Simulation summary

LuLaCs2S4 [P-3m1]; hybrid DFT (HSE06); theoretical bandgap: 3.14 eV
PtIr5 [Cmmm]; r²SCAN+SOC; density of states within about 0.2 eV of the Fermi energy: 0.963 states/eV per atom
Ca4PBiO [I4mm]; DD-r²SCANH; theoretical smallest valence-to-conduction band gap at the same k-point: 2.162 eV
cubic perovskite HgCsF3; LDA (VWN) (remark: doubtful); hole effective mass (harmonic mean over directions): 0.794 m_0
Ga2AlInP3As [Pm]; HSE12s; theoretical bandgap: 1.95 eV
magnesium cyanamide (MgCN2) [R-3m], [0001] axis strained uniaxially by +2%; TASK; theoretical bandgap: 5.06 eV
B3 magnesium selenide; TM; volume: 25.9 Å³ per atom
TaMgN2 [R-3m]; DFT (r2SCAN); density of states within about 0.2 eV of the Fermi energy: 0.254 states/eV per atom; ⟨vF⟩: 6.865 10⁵ m/s; Drude plasma energy ħω_p averaged over directions: 5.625 eV; bare in-plane plasma frequency ωp,ab: 6.586 eV; unscreened plasma frequency along c: 2.861 eV; ⟨ρλ⟩ (orientational average): 11.16 10⁻¹⁶ Ω m²
K2Cs2SSe [P4mm]; vdW-DF-cx; theoretical bandgap: 1.94 eV
LaNaTe2 [R-3m]; PET-OMat-S (machine-learned potential); volume: 35.2 Å³ per atom
Lu2Sc3AgSe8 [R3m]; DFT (PBEsol); minimum optical phonon frequency ω_min at the Γ point (imaginary modes negative): 46.93 cm^-1
AgCu8 [I4/mmm]; DFT (PBEsol); elastic stiffness coefficient c33: 197.8 GPa; elastic stiffness coefficient c44: 82.81 GPa; Hill-averaged Poisson ratio: 0.349; polycrystalline longitudinal elastic wave velocity vl: 4.945 km s⁻¹; polycrystalline shear wave velocity: 2.381 km s⁻¹; Debye temperature from elastic wave velocities: 348.6 K
Ag2CdGeSeTe3 [Cm], +2% uniaxial strain along [100], other dimensions held; DFT (PBEsol) (remark: without LO-TO splitting); highest optical phonon frequency at Γ: 227 cm^-1
Ni2HfLa [Amm2]; MACE-MPA-0 (machine-learned potential); bulk elastic modulus: 68 GPa
Cd3ZnS2Te2 [Cm]; DFT (r2SCAN); electron band mass: 0.12 m_0
Sr2SiF8 [C2/m], [001] axis strained uniaxially by +1%; hybrid DFT (HSE06); a-axis length: 9.685 angstrom; b: 7.400 angstrom; lattice parameter c: 4.706 angstrom; theoretical density: 3.717 g/cm3; mean nearest-neighbour (NN) spacing: 1.939 angstrom; minimum first-shell distance around Si: 1.655 angstrom
Al3NP2 [P63mc], at 7.5 GPa; hybrid DFT (HSE06); theoretical bandgap: 0.96 eV
calcium metatantalate (CaTa2O6) [P-31m]; hybrid DFT (HSE06); theoretical smallest valence-to-conduction band gap at the same k-point: 5.352 eV
Ru3YLa2Si6 [C2/m]; hybrid DFT (HSE06); heat of formation: -0.84 eV/atom
Al3P2As [P3m1]; DFT (PBEsol); polycrystalline shear wave velocity: 3.926 km s⁻¹; Debye temperature from elastic wave velocities: 470.0 K
SnAg2CaTe4 [I-42m]; DFT (r2SCAN); theoretical density: 5.106 g/cm3; mean nearest-neighbour (NN) spacing: 2.824 angstrom; a-axis length: 6.822 angstrom; lattice parameter c: 12.37 angstrom; average Ca-site bond length (4 nearest neighbors): 3.096 angstrom
Bi2CaS4 [R-3m]; r²SCAN+D3(BJ); volume: 25.3 Å³ per atom
ordered Sn0.5Ge0.5 [P3m1]; hybrid DFT (HSE06); volume: 29.0 Å³ per atom
ZnHg2Cd2S5 [R3m]; DFT (LDA) (remark: doubtful: it includes the strain energy of another functional's geometry); heat of formation: -0.51 eV/atom